Calculated properties

According to PBEsol, a SrTiO3–CaTiO3 perovskite superlattice with (111) orientation (alternating 2 and 2 cation planes, zero stress) (remark: not checked against measurements) has a relative energy ΔE referenced to 0.5 perovskite SrTiO3 and 0.5 perovskite CaTiO3 of 61.5 meV per formula unit. At the rev-vdW-DF2 level, the band of the Al-O stretch of O bonded to two Al and Hf (mixed with the skeletal bend at Al bonded to six O; one mode per cell) at the reacting site after the step HfCl4 → HfCl3* + Cl* on adsorbate-free α-Al2O3(0001) (1.4 nm² surface cell) (remark: not checked against measurements; the product may have lower forms; less sure, as it couples to atoms that were held) shows an IR band intensity per simulation cell (electric field along the surface normal) of 57 km/mol.